Simulation summary

r2SCAN+rVV10 run on hydroxylated monoclinic HfO2 (-111) facet with 2.3 terminal OH and 2.3 μ-OH groups per nm², surface Hf atom (bonded to 6 O, and to Cl of the adsorbate; 1.8 Å below the adsorbate-free surface's top heavy atom; one of 2 alike) beside the adsorbed product of the step O-H* + ZrCl4 → O-ZrCl3* + HCl, surface coverage 0.76 nm⁻² (remark: the product may have lower forms) finished: shortest bond length Hf-O = 2.06 Å, longest bond length Hf-O = 2.29 Å, bond length Hf-Cl (to the adsorbate) = 2.71 Å
r2SCAN+rVV10 run on SiO2(101) (α-cristobalite, single SiOH: 4.9 nm⁻²), Hf atom (in C2H8HfInO3; bonded to 3 O, and to 2 O of the surface) of the adsorbed product of the step Hf-O-H* + InMe3 → Hf-O-InMe2* + CH4 (earlier: HfCl4 binds at O-H and loses Cl as HCl, then H2O replaces the grafted group's Cl with OH, releasing HCl (three times)), surface coverage 0.61 nm⁻² (remark: the product may have lower forms) finished: shortest bond length Hf-O = 1.94 Å, longest bond length Hf-O = 2.03 Å, shortest bond length Hf-O (to the surface) = 1.94 Å, longest bond length Hf-O (to the surface) = 2.31 Å, height above the adsorbate-free surface's top heavy atom = 1.1 Å